Simulation summary

crystal; space group; method; remark; mixing enthalpy with respect to P3̄m1 Ag₂Al₃ and P3̄m1 Pd₂Al₃ [meV atom⁻¹]
AgPd₅Al₉; R3; HSE03+SOC; doubtful: it includes the strain energy of another functional's geometry; -20.74